Computed values

Q: What does HSE06 give for the Σ9 (5 5 11)/(1 1 13)[1-10] asymmetric tilt grain boundary in diamond-cubic Si (remark: from thin grains and few k-points, so it can be tenths of an eV off; a lower structure may exist)?
A: The theoretical energy gap is 1.26 eV, the highest filled level measured from the bulk valence band maximum is -0.07 eV and the energy of the lowest empty state relative to the bulk conduction-band edge is 0.08 eV.